We ran r²SCAN on Nb4V2In3C3 in No. 15 and found that its V/N is 15.0 A^3/atom. We ran r²SCAN+rVV10 on TlHg2PuBr8 in P-1 and found that its V/N is 34.0 A^3/atom.